Calculated properties

alpha-gallium nitride, $\mathrm{Vac_{N}}$–$\mathrm{Be_{Ga}}$ center, charge +2, Cs symmetry by HSE06 at r2SCAN's lattice => average distance between the defect Be atom and 3 neighboring N atoms 1.701 Å